Computed values

Crystal & Case & Method & Shortest non-bonded adsorbate Br to surface Co distance [Å] & Largest Br-Hf bond length change, adsorbed minus free molecule [Å] \\
\hline
HfBr4 adsorbed on Co(0001) precovered with 1 ML H in fcc hollows & associative (non-dissociative) adsorption at 1.19 nm⁻² & r2SCAN+rVV10 & 3.98 & 0.003 \\